First-principles data

| crystal | system | theory | remark | shortest bond length O-Hf [Å] | longest bond length O-Hf [Å] | bond length O-Hf (to the adsorbate) [Å] |
|---|---|---|---|---|---|---|
| hydroxylated (001) surface of monoclinic HfO2 with 7.6 bridging OH groups per nm² | surface O atom (bonded to 2 Hf, and to Hf of the adsorbate; 0.6 Å below the adsorbate-free surface's top heavy atom; one of 2 alike) beside the adsorbed product of the step O-H* + Hf(NEtMe)4 → O-Hf(NEtMe)3* + HNEtMe, coverage 0.95 per nm² | r²SCAN+rVV10 | the product may have lower forms | 2.04 | 2.16 | 2.15 |